Task: estimate the DFT (LDA) result for the NaYAsBr (11-20) surface in R3m, rhombohedral (16.5 Å film).
Answer: mean distance to the nearest neighbour 2.779 Å, distance between the film's outermost nuclei 14.83 Å and shortest distance between two atoms 2.622 Å

Task: estimate the DFT (PBE) result for the HfZrTi2N4 (11-20) surface in R-3m, rhombohedral (6.3 Å film).
Answer: mean distance to the nearest neighbour 2.050 Å, distance between the film's outermost nuclei 4.587 Å and shortest distance between two atoms 1.970 Å

Q: What does r2SCAN+D3(BJ) give for a freestanding sheet of ZrTaS2Se2 in Pm, monoclinic (2 layers)?
A: The mean distance to the nearest neighbour is 2.530 Å, the height between the outermost atoms is 9.198 Å and the mean spacing of the layers is 6.074 Å.

Q: What does DFT (PBE) give for the (110) surface of TaTiC2 in P4/mmm (4.4 Å film)?
A: The mean distance to the nearest neighbour is 2.146 Å, the distance between the film's outermost nuclei is 2.288 Å and the shortest distance between two atoms is 2.135 Å.

Q: What does DFT (LDA) give for the MgAg2 (001) surface in Immm, orthorhombic (17.7 Å film)?
A: The mean distance to the nearest neighbour is 2.792 Å, the distance between the film's outermost nuclei is 15.80 Å and the shortest distance between two atoms is 2.763 Å.

Q: What does DFT (r2SCAN) give for the (001) surface of ZnS in P42/mnm (11.4 Å film)?
A: The mean distance to the nearest neighbour is 2.269 Å, the distance between the film's outermost nuclei is 9.871 Å and the shortest distance between two atoms is 2.234 Å.

Q: What does DFT (PBEsol) give for the C14 TaCr2 (10-10) surface (8.4 Å film) (remark: doubtful)?
A: The mean distance to the nearest neighbour is 2.446 Å, the distance between the film's outermost nuclei is 6.932 Å and the shortest distance between two atoms is 2.203 Å.

Q: What does DFT (PBE) give for the Rh (001) surface (9.6 Å film)?
A: The mean distance to the nearest neighbour is 2.659 Å, the distance between the film's outermost nuclei is 7.514 Å and the shortest distance between two atoms is 2.647 Å.

Q: What does DFT (r2SCAN) give for the Mg4SSe3 (11-20) surface in P-6m2, hexagonal (6.7 Å film)?
A: The mean distance to the nearest neighbour is 2.515 Å, the distance between the film's outermost nuclei is 4.752 Å and the shortest distance between two atoms is 2.432 Å.

Q: What does DFT (LDA) give for the In2SiS (11-20) surface in R3m, rhombohedral (8.5 Å film)?
A: The mean distance to the nearest neighbour is 2.532 Å, the distance between the film's outermost nuclei is 7.615 Å and the shortest distance between two atoms is 2.476 Å.

Task: estimate the DFT (PBE) result for a (001) film of HfNi4As2 (about 8 Å thick (on the ordered crystal's own axes), with Pt for the outermost Ni).
Answer: mean distance to the nearest neighbour 2.417 Å, height between the outermost atoms 6.748 Å and distance from a replaced site to the nearest atom of the rest of the film 2.428 Å

Task: estimate the DFT (PBEsol) result for the (010) surface of Li2GaAlO4 in C2/m (5.7 Å film).
Answer: mean distance to the nearest neighbour 1.866 Å, distance between the film's outermost nuclei 4.598 Å and shortest distance between two atoms 1.755 Å

Task: estimate the DFT (PBEsol) result for the HfTaNbC3 (11-20) surface in P3m1, trigonal (9.5 Å film).
Answer: mean distance to the nearest neighbour 2.164 Å, distance between the film's outermost nuclei 7.912 Å and shortest distance between two atoms 2.075 Å

Q: What does DFT (PBEsol) give for the CaSn (010) surface in Cmcm, orthorhombic (11.5 Å film)?
A: The mean distance to the nearest neighbour is 3.084 Å, the distance between the film's outermost nuclei is 8.538 Å and the shortest distance between two atoms is 2.941 Å.

Q: What does DFT (PBEsol) give for the wolframite-type ScTaO4 (010) surface (11.4 Å film)?
A: The mean distance to the nearest neighbour is 1.933 Å, the distance between the film's outermost nuclei is 10.07 Å and the shortest distance between two atoms is 1.871 Å.

Q: What does DFT (LDA) give for the Ta2O5 (110) surface in Cmmm, orthorhombic (11.0 Å film)?
A: The mean distance to the nearest neighbour is 1.897 Å, the distance between the film's outermost nuclei is 9.512 Å and the shortest distance between two atoms is 1.833 Å.

Q: What does DFT (PBE) give for the Co2Pd (11-20) surface in P-3m1, trigonal (5.3 Å film)?
A: The mean distance to the nearest neighbour is 2.416 Å, the distance between the film's outermost nuclei is 4.209 Å and the shortest distance between two atoms is 2.329 Å.

Task: estimate the DFT (PBE) result for the Ru (10-10) surface (4.7 Å film).
Answer: mean distance to the nearest neighbour 2.596 Å, distance between the film's outermost nuclei 2.851 Å and shortest distance between two atoms 2.596 Å

Q: What does DFT (PBEsol) give for the Mg3F2Br4 (100) surface in I4/mmm, tetragonal (11.6 Å film)?
A: The mean distance to the nearest neighbour is 2.254 Å, the distance between the film's outermost nuclei is 11.45 Å and the shortest distance between two atoms is 1.851 Å.

Q: What does DFT (PBEsol) give for the (010) surface of Ge3Si2C in Cm (3.6 Å film)?
A: The mean distance to the nearest neighbour is 2.014 Å, the distance between the film's outermost nuclei is 2.973 Å and the shortest distance between two atoms is 1.794 Å.

Task: estimate the DFT (PBE) result for the ZrNbZn2 (010) surface in Amm2, orthorhombic (9.5 Å film).
Answer: mean distance to the nearest neighbour 2.639 Å, distance between the film's outermost nuclei 7.898 Å and shortest distance between two atoms 2.467 Å

Task: estimate the PBE+D3(BJ) result for a freestanding sheet of NbSeTe in P6_3mc, hexagonal (2 layers).
Answer: mean distance to the nearest neighbour 2.658 Å, height between the outermost atoms 10.10 Å and mean spacing of the layers 6.580 Å

Q: What does DFT (PBEsol) give for the HfTi3N4 (010) surface in C2/m, monoclinic (4.6 Å film)?
A: The mean distance to the nearest neighbour is 2.051 Å, the distance between the film's outermost nuclei is 3.009 Å and the shortest distance between two atoms is 2.016 Å.

Q: What does DFT (PBEsol) give for the (10-10) surface of CoNi2Al3 in P-3m1 (10.5 Å film)?
A: The mean distance to the nearest neighbour is 2.408 Å, the distance between the film's outermost nuclei is 9.239 Å and the shortest distance between two atoms is 2.309 Å.